Simulation summary

Ti_{Zr}× in ZrTi3N2 (Amm2, orthorhombic) (cell size N_atoms = 24) was studied in PBEsol, where its density of states N(E) averaged over approximately E_F ± 0.4 eV equals 0.538 states/eV per atom.
Within r2SCAN+SOC, NbMoPt2Al4 (Pmm2, orthorhombic) is found to have a density of states N(E) averaged over approximately E_F ± 0.4 eV of 0.601 states/eV per atom.
ZrV3N4 (Pm-3m, cubic) was studied in r2SCAN, where its density of states N(E) averaged over approximately E_F ± 0.4 eV equals 0.833 states/eV per atom.
Within rMS-RPBEl, Nb4NiAs (P4/mcc, tetragonal) is found to have a density of states N(E) averaged over approximately E_F ± 0.4 eV of 0.844 states/eV per atom.
Within r2SCAN, V_{Co}× in Fe3Co4Si (I4/mmm, tetragonal) (cell size N_atoms = 32) is found to have a density of states N(E) averaged over approximately E_F ± 0.4 eV of 0.310 states/eV per atom, a spin polarization near the Fermi level of -5.61 %, a net spin magnetic moment per cell of 60.36 μB and a maximum local spin moment of 3.166 μB.
Within r2SCAN+D3(BJ), a neutral Au vacancy in CaAu4Ag2 (I4/mmm) (28-atom cell) is found to have a density of states N(E) averaged over approximately E_F ± 0.4 eV of 0.308 states/eV per atom.
Ta_{Sc} in Sc2SbSe (R-3m, rhombohedral) (1 of 14 replaced) was studied in r2SCAN, where its density of states N(E) averaged over approximately E_F ± 0.4 eV equals 0.403 states/eV per atom.
Y substituting for Sr (9-fold site) in Sr2CuFeO3S (P4/nmm) (12.5% Y) was studied in r2SCAN, where its density of states N(E) averaged over approximately E_F ± 0.4 eV equals 0.181 states/eV per atom, its spin polarization near the Fermi level equals -74.87 %, its net spin magnetic moment per cell equals 18.52 μB and its maximum local spin moment equals 3.861 μB.
Ca6Zn5Sn (Immm) was studied in r2SCAN, where its density of states N(E) averaged over approximately E_F ± 0.4 eV equals 0.533 states/eV per atom.
A neutral Ge vacancy (site 11 of 14) in SnGe7 (Pm) (32-atom cell) was studied in PBEsol, where its density of states N(E) averaged over approximately E_F ± 0.4 eV equals 0.209 states/eV per atom.
Within r2SCAN, Hf5ZrCu10 (I4mm, tetragonal) is found to have a density of states N(E) averaged over approximately E_F ± 0.4 eV of 0.540 states/eV per atom and an enthalpy of mixing ΔH_mix from the P4/mmm end members Zr3Cu5 and Hf3Cu5 of -1.799 meV per atom.
Within PBEsol+D3(BJ), CaAg2SnGe (Cmcm, orthorhombic) is found to have a density of states N(E) averaged over approximately E_F ± 0.4 eV of 0.351 states/eV per atom.
Cu_{Co} (site 4 of 7) in Co7Pd2Ni (P3m1, trigonal) (3.57% Cu doping) was studied in optPBE-vdW, where its density of states N(E) averaged over approximately E_F ± 0.4 eV equals 1.060 states/eV per atom, its spin polarization near the Fermi level equals -66.73 %, its net spin magnetic moment per cell equals 50.65 μB and its maximum local spin moment equals 1.791 μB.
In_{Au} (site 4 of 5) in MgAu14Al (P4/mmm, tetragonal) (1 of 28 replaced) was studied in LDA (remark: doubtful: the k-mesh, or the interpolation on it, may be too coarse), where its density of states N(E) averaged over approximately E_F ± 0.4 eV equals 0.304 states/eV per atom.
Within r2SCAN, Ni_{Co} in Mn2CoB2 (Cmmm, orthorhombic) (1 of 6 replaced) is found to have a density of states N(E) averaged over approximately E_F ± 0.4 eV of 0.398 states/eV per atom, a spin polarization near the Fermi level of 18.38 %, a net spin magnetic moment per cell of 41.75 μB and a maximum local spin moment of 2.873 μB.
Within PBEsol, P_{C} in Sc4GeC2Bi (P-6m2, hexagonal) (1 of 8 replaced) (remark: doubtful: the cells may differ in a second way, such as a distortion that only some of them made, so their differences needn't come from the stated change) is found to have a density of states N(E) averaged over approximately E_F ± 0.4 eV of 0.315 states/eV per atom.
Zn_{Cu} (9-fold site) in Sc3Cu4Sn2 (P31m, trigonal) (1 of 12 replaced) was studied in PBEsol, where its density of states N(E) averaged over approximately E_F ± 0.4 eV equals 0.558 states/eV per atom.
Fe2TlS3 (Cmcm) was studied in LAK, where its density of states N(E) averaged over approximately E_F ± 0.4 eV equals 0.599 states/eV per atom.
Within optB88-vdW, Bi_{Hf} (site 4 of 4) in Hf4TaSe5Te5 (P3m1, trigonal) (1 of 12 replaced) is found to have a density of states N(E) averaged over approximately E_F ± 0.4 eV of 0.305 states/eV per atom.
A neutral H interstitial in Zr4N3 (C2/m) (42-atom cell) was studied in LDA, where its density of states N(E) averaged over approximately E_F ± 0.4 eV equals 0.378 states/eV per atom.
SrYPt2P2 (P-3m1) was studied in r2SCAN, where its density of states N(E) averaged over approximately E_F ± 0.4 eV equals 0.288 states/eV per atom.
Within r2SCAN, Ta_{Ti} in 1T-titanium ditelluride (P-3m1, trigonal) (1 of 9 replaced) is found to have a density of states N(E) averaged over approximately E_F ± 0.4 eV of 0.479 states/eV per atom.
Within HSE06, Mg_{V} in α-Sr2VO4 (I4/mmm, tetragonal) (1 of 5 replaced) (remark: doubtful: the cell isn't fully relaxed) is found to have a density of states N(E) averaged over approximately E_F ± 0.4 eV of 0.039 states/eV per atom, a spin polarization near the Fermi level of 99.95 %, a net spin magnetic moment per cell of 2 μB and a maximum local spin moment of 0.440 μB.
Within r2SCAN+SOC, Zn_{Al} in CsCl-type cobalt aluminide (1 of 16 replaced) is found to have a density of states N(E) averaged over approximately E_F ± 0.4 eV of 0.379 states/eV per atom.
HfTaSeTeS2 (Pm, monoclinic) was studied in HSE06, where its density of states N(E) averaged over approximately E_F ± 0.4 eV equals 0.334 states/eV per atom.
Within r2SCAN+SOC, TaRh2Ga (P4/mmm) is found to have a density of states N(E) averaged over approximately E_F ± 0.4 eV of 0.456 states/eV per atom.
Within LDA, Ir7Ga (Fm-3m) is found to have a density of states N(E) averaged over approximately E_F ± 0.4 eV of 0.862 states/eV per atom.
Within PBEsol, Ag_{Ni} (next to 4 Fe, 4 Ni and 4 Zn) in FeNi4Zn3 (P4/mmm, tetragonal) (6.25% Ag doping) is found to have a density of states N(E) averaged over approximately E_F ± 0.4 eV of 0.545 states/eV per atom, a spin polarization near the Fermi level of -25.45 %, a net spin magnetic moment per cell of 12.84 μB and a maximum local spin moment of 2.628 μB.
Within LDA, Hf4NbC2N3 (Cm, monoclinic) is found to have a density of states N(E) averaged over approximately E_F ± 0.4 eV of 0.282 states/eV per atom.
Within vdW-DF3-opt2, La substituting for Ba in BaAg2Sn2 (I4/mmm) (1 in 5) is found to have a density of states N(E) averaged over approximately E_F ± 0.4 eV of 0.379 states/eV per atom.
Within HSE06, W_{Ta} in Ta2Ni3Zn (P6_3/mmc, hexagonal) (1 of 12 replaced) (remark: doubtful: the cells may differ in a second way, such as a distortion that only some of them made, so their differences needn't come from the stated change) is found to have a density of states N(E) averaged over approximately E_F ± 0.4 eV of 0.657 states/eV per atom.
Sr_{La} (next to 6 La, 2 Mg and 6 Zn) in MgLa4Zn3 (Pmmm, orthorhombic) (1 of 16 replaced) was studied in PBEsol, where its density of states N(E) averaged over approximately E_F ± 0.4 eV equals 0.947 states/eV per atom.